Simulation summary

r2SCAN meta-GGA run on beta-K2SO4-type rubidium tetrabromozincate finished: enthalpy of formation = -1.64 eV atom⁻¹
r2SCAN meta-GGA run on Sc2GaV2O8 (C2/m) finished: enthalpy of formation = -2.99 eV atom⁻¹
r2SCAN meta-GGA run on TaOs2 (Cmcm) finished: enthalpy of formation = -0.05 eV atom⁻¹
r2SCAN meta-GGA run on TmNiGe2 (Cmcm) finished: enthalpy of formation = -0.70 eV atom⁻¹
rev-vdW-DF2 run on CaBi2Se4 (R-3m) finished: enthalpy of formation = -0.86 eV atom⁻¹
r²SCAN+rVV10 run on RbCd4As3 (R-3m) finished: enthalpy of formation = -0.34 eV atom⁻¹
r2SCAN meta-GGA run on Sc10Ge3As3 (P-62m) finished: enthalpy of formation = -1.08 eV atom⁻¹
r2SCAN meta-GGA run on K2AuSb (Cmcm) finished: enthalpy of formation = -0.62 eV atom⁻¹
r2SCAN meta-GGA run on Sc4SbTe3 (P63/mmc) finished: enthalpy of formation = -1.31 eV atom⁻¹
r²SCAN+U run on Mg2Ti3O8 (P63mc) finished: enthalpy of formation = -3.22 eV atom⁻¹
r²SCAN+rVV10 run on MgZn2Te3 (Imm2) finished: enthalpy of formation = -0.68 eV atom⁻¹
HSE06 hybrid DFT run on La3RhO6 (P21/c) finished: enthalpy of formation = -2.80 eV atom⁻¹
r2SCAN meta-GGA run on Ag2FeGeS4 (Pmn21) finished: enthalpy of formation = -0.37 eV atom⁻¹
r2SCAN meta-GGA run on dihafnium sulfide (Hf2S) (Pnnm) finished: enthalpy of formation = -1.07 eV atom⁻¹
r²SCAN0 run on In4SnSe4 (Pa-3) finished: enthalpy of formation = -0.69 eV atom⁻¹
rev-vdW-DF2 run on PtTeIBr (P21/m) finished: enthalpy of formation = -0.32 eV atom⁻¹
r²SCAN+rVV10 run on BiSbTe3 (P21/m) finished: enthalpy of formation = -0.20 eV atom⁻¹
HSE06 hybrid DFT run on delafossite copper scandium oxide (R-3m) finished: enthalpy of formation = -2.53 eV atom⁻¹
r2SCAN meta-GGA run on rock-salt MgS (Fm-3m) finished: enthalpy of formation = -1.68 eV atom⁻¹ [measured: formation enthalpy -346 kJ/mol (rock salt)]
r2SCAN meta-GGA run on K2NiF4-type Ba2RuO4 (I4/mmm) finished: enthalpy of formation = -2.26 eV atom⁻¹
r2SCAN meta-GGA run on Fe3Co4Ge (Im-3m) finished: enthalpy of formation = -0.20 eV atom⁻¹
rev-vdW-DF2 run on BiScS3 (R3c) finished: enthalpy of formation = -1.19 eV atom⁻¹
r2SCAN meta-GGA run on Zn3In2O6 (R3m) finished: enthalpy of formation = -1.65 eV atom⁻¹
HSE06+D3 run on KSiH3 (Pnma) finished: enthalpy of formation = -0.18 eV atom⁻¹